Calculated properties

Crystal & Space group & Case & Functional & Remark & Result \\
\hline
gas-phase electron-impact dissociative ionization SbF2 + e⁻ → F⁺ + SbF + 2e⁻ & - & - & PBE0-D3(BJ)//ωB97X-D3(BJ) & not checked against measurements & Eth (thermochemical, 0 K) 21.83 eV \\
SiO2 on Si0.75Ge0.25(001) pseudomorphic to Si & - & Si dangling bond (backed by two Si and one Ge, a model of the Pb1 centre) near the interface, 1.0 Å into the Si0.75Ge0.25 from interface 1, total charge -1, reaction: Si-H + H in a bond of the channel → bare Si + H2 & r2SCAN & one path at one site in one model; the bonds that change differ from those named; the same calculation in HSE06 missed its lab check & energy of the transition state relative to the neutral dangling bond alone, H2 in the gas and an electron at the conduction edge of Si0.75Ge0.25 1.12 eV \\
aqueous equilibrium [Al(C2O4)2(H2O)2]⁻ + C2O4²⁻ ⇌ [Al(C2O4)3]³⁻ + 2 H2O & - & ligand, in any protonation state: oxalate & ωB97M-V/SMD//B3LYP-D4 with no outer waters & this method missed its lab check; the method's mean absolute error on like measurements is 8.1 log units & binding constant expressed as log10 K at 25 °C 15.5; standard Gibbs free energy of reaction at 25 °C -88.6 kJ/mol \\
one Ta atom replacing one Si atom 1.9 Å under the Si-terminated (011) face of PtSi & - & axes b < a < c & r2SCAN+rVV10 on rescaled rev-vdW-DF2 geometries & the same calculation in rev-vdW-DF2 missed its lab check on pure metals & E_sub (Ta replacing Si, solid Ta and Si as references) 1.76 eV; ΔE_seg (this site minus the equivalent site at 5.1 Å depth) -0.18 eV \\
Langmuir–Hinshelwood step Mo(OH)* + H* → Mo* + H2O* on Si-terminated tetragonal MoSi2(112) & - & - & harmonic transition-state theory on optB88-vdW//rev-vdW-DF2 & the same calculation in rev-vdW-DF2 missed its lab check on barriers; the saddle is only one stage's, and another may be higher; DFT didn't follow the whole path & log₁₀(k1/s⁻¹), forward step, per site with θ = 1 for each adsorbed reactant, T = 200 °C -5.9; log₁₀(k1/s⁻¹), forward step, per site with θ = 1 for each adsorbed reactant, T = 300 °C -2.7; log₁₀(k1/s⁻¹), forward step, per site with θ = 1 for each adsorbed reactant, T = 400 °C -0.4; log10 of the reverse rate constant in s⁻¹ at 300 °C, per site at unit coverages 12.9 \\
Si(100)-(2×1), with one H on each dimer atom & - & reaction Si-H* + MoOF4 → Si-F* + MoHOF3, 1.18 nm² cell & optB88-vdW//r2SCAN+rVV10 & not checked against measurements & ΔE, separated reactants → adsorbed products -0.33 eV; energy of the separated products relative to the separated reactants 0.17 eV; desorption energy of the gaseous by-product 0.50 eV \\
gaseous AsH(iPr) & - & name: hydrido(isopropyl)arsenic & ωB97X-D3(BJ) & - & stockholder (Hirshfeld) charge on As 0.09 e; Hirshfeld net atomic charge of the lone H substituent at the central As -0.03 e; sum of Hirshfeld atomic charges over the isopropyl group -0.06 e; Hirshfeld spin on As 0.88; Hirshfeld spin on the terminal H bound directly to the central As 0.02; Hirshfeld spin population on the isopropyl ligand 0.10 \\
monoclinic Nb2PdS6 & C2/m & r2SCAN structure, axes b < c < a & PBEsol & without dispersion, so weakly bound layers or chains may lie too far apart; it has a gap, or nearly one, in some functional, so may be no metal & ρλ (constant λ, from direction-averaged σ) 54.8 ×10⁻¹⁶ Ω m² \\
O_i in an W(110)/a-Al2O3/W(110) stack & - & 2.2 Å from the electrode's outer plane at interface 1, 8.8×10¹³ per cm² & PBEsol & one site in one model; another form of the defect shifts it differently; includes a wider rearrangement of the stack; only its sign was checked against measurements & change in electron barrier height, ΔΦB,n (positive = higher EWF) 0.42 eV \\
gaseous CF3CFCCF3 & - & - & ωB97M-V//ωB97X-D3(BJ) & not checked against measurements & adiabatic electron affinity 3.36 eV \\
Σ61 (954)[-111] symmetric tilt grain boundary in bcc Ta & - & - & PBEsol & not checked against measurements; may depend on the cell's size & separation work 5.02 J/m² \\
pair of neutral Mn and I atoms in vacuum & - & lowest electronic state found, spin-unrestricted & scalar-relativistic r2SCAN & - & number of unpaired electrons (nα − nβ) at r = 0.3 Å 0.00; number of unpaired electrons (nα − nβ) at r = 0.35 Å 2; number of unpaired electrons (nα − nβ) at r = 0.4 Å 2; number of unpaired electrons (nα − nβ) at r = 0.45 Å 2; number of unpaired electrons (nα − nβ) at r = 0.5 Å 2; number of unpaired electrons (nα − nβ) at r = 0.6 Å 2 \\
the gas-phase dissociation Ge(CH2SiMe3)Cl3 → Ge(CH2SiMe3)Cl2 + Cl & - & - & r2SCAN-D4//ωB97X-D3(BJ) & not checked against measurements & bond strength (BDE, 0 K) 3.91 eV \\
amorphous In-Zn oxide (In:Zn = 2:1) & - & In atom (neighbours O at 2.08, 2.08, 2.12, 2.14 and 2.18 Å; nearest metal Zn at 3.09 Å; 4.63 Å from the defect) at an O vacancy (charge +1; the missing O was bonded to 3 In; nearest metals In at 2.0 Å, In at 2.1 Å, In at 2.9 Å, In at 3.2 Å and In at 3.7 Å) & HSE06 on r2SCAN geometries & a learned potential made the glass; it may ionize in a larger cell; this form is never the stable one in HSE06 & s-projected atomic spin population (PAW sphere) 0.004 electrons; p-orbital spin population in the atom's PAW sphere 0.002 electrons; d component of the site-projected spin magnetisation (PAW sphere) 0.000 electrons \\
Ir(111) (clean surface) & - & surface Ir atom (bonded to 9 Ir, and to O of the adsorbate; 0.1 Å above the adsorbate-free surface's top heavy atom; one of 2 alike) beside intact adsorbed HCHO, coverage 0.98 per nm² & RPBE ΔSCF on r2SCAN+rVV10 geometries & at best metastable, as a reacted form is lower & Ir 4f7/2 binding energy (referenced to the Fermi level, calibrated to one measured line) 60.57 eV; ΔBE(Ir 4f7/2) vs. the substrate peak -0.23 eV \\
amorphous InGaZnO4 of low density (5.53 g/cm³) & - & O atom (neighbours Ga at 1.88 Å (which has 4 O), Zn at 1.89 Å (3 O), Zn at 2.07 Å (5 O); 2.48 Å from the defect) with the most spin in its sphere at interstitial H (charge 0; as H on metal; nearest metals Zn at 1.7 Å, Zn at 1.8 Å, Ga at 3.1 Å, Zn at 3.4 Å and Ga at 3.6 Å) & LAK on r2SCAN geometries & a learned potential made the glass; the structure isn't a minimum in HSE06; this form is never the stable one in HSE06 & isotropic component of the ¹⁷O hyperfine tensor -50.0 MHz; smallest-magnitude ¹⁷O A-tensor principal component -5.0 MHz; ¹⁷O hyperfine coupling Ayy (intermediate-magnitude principal value) -6.0 MHz; ¹⁷O hyperfine principal value (largest in magnitude) -138 MHz \\